At the SCAN+rVV10 level, an atomically thin sheet of yttrium iodide (YI3) (space group #148) (layer count 1) shows an energy of cleavage of 0.15 J m⁻². According to GGA-PBEsol, the neutral Re self-interstitial (Re_{i}) in Hf9Re4O3 (space group #194) (32-site supercell) has a near-Fermi-level density of states (DOS, window half-width ≈ 0.4 eV) of 0.613 states/eV per atom.